DFT results

When Zn20Fe2Ti (Fd-3m) is calculated with r2SCAN meta-GGA, the crystallographic density Dx is 7.656 g cm⁻³, the mean NN distance is 2.538 angstrom, the a is 13.65 angstrom and the mean Ti–neighbor distance (16 nearest neighbors) is 2.985 angstrom.
We ran r2SCAN meta-GGA on neutral antisite osmium on the iron sublattice in double perovskite OsFeCa2O6 (P2_1/c) (40-atom simulation cell) (remark: doubtful) and found that its mean outward displacement of first-shell atoms from the defect site is -0.016 angstrom and its maximum atomic displacement in the host lattice is 0.083 angstrom.
We ran r2SCAN meta-GGA on the (101) surface of CaRuAsF (P4/nmm) (10.8 Å film) and found that its DOS within ~0.2 eV of EF is 0.281 states/eV per atom.
We ran optPBE-vdW on Ga2V5Si (I4/mcm) (remark: doubtful: it includes the strain energy of another functional's geometry) and found that its E_form is -0.23 eV/atom.
When the (001) surface of BaSr (I41/amd) (9.6 Å film) is calculated with r2SCAN meta-GGA, the DOS within ~0.2 eV of EF is 1.448 states/eV per atom.
When a lanthanum substitutional on tantalum in M-gadolinium tantalate (substitution level 1/4) is calculated with DFT (PBEsol) (remark: doubtful), the substitution energy E_sub is 4.05 eV.
We ran r2SCAN meta-GGA on Cd2KCsP2 (P-3m1) and found that its E_form is -0.46 eV/atom.
When the (100) surface of Ta3W2Mo (P2/m) (8.4 Å film) is calculated with HSE06 hybrid DFT, the calculated electronic band gap is 0.00 eV.
When Co2NbTe3 (P2_1/m) is calculated with rVV10, the mean interlayer d-spacing is 6.927 angstrom.
We ran r2SCAN meta-GGA on a boron substitutional on germanium in hafnium germanate (C2/c) (substitution level 1/4) and found that its a is 6.761 angstrom, its length of lattice vector b is 10.46 angstrom, its unit-cell edge length c is 4.780 angstrom, its mean distance between the dopant and its 4 nearest neighbours is 1.527 angstrom and its ΔV_atom/V_atom is -3.205 %.
When SrSi7P10 (P1) is calculated with DD-r2SCANH, the calculated widest band gap in the vicinity of the Fermi level is 1.439 eV and the calculated energy gap between occupied and unoccupied states is 1.439 eV.
When a cadmium substitutional on vanadium in V2Cl3Br3 (P-62m) (substitution level 1/6) is calculated with DFT-LDA, the DOS within ~0.4 eV of EF is 0.611 states/eV per atom, the spin polarization near the Fermi level is 86.97 %, the total spin moment ms of the cell is 8.999 μB and the largest local spin magnetic moment μ_spin is 1.852 μB.